{"formula": "a-Al2O3", "case": "reaction Al-O + HBr → Al-Br + H-O of one molecule with one Al-O bond, at one 1.91 Å bond picked as typical, with the attacked Al bonded to 5 O, and the leaving O to 4 Al at angles of 91°, 92° and 156° to the bond, in the product", "xc": "r2SCAN+rVV10", "remark": "a learned potential made the glass; other bonds change too; the molecule falls apart with no barrier; the attacked bond doesn't fully break", "r(Al_attacked–O_leaving) [Å]": 2.33, "r(Al_attacked–Br_molecule) [Å]": 2.39, "Br–H distance (Br from the molecule, H the transferred atom) [Å]": 1.90, "distance of the transferred hydrogen atom from the leaving oxygen atom [Å]": 1.01}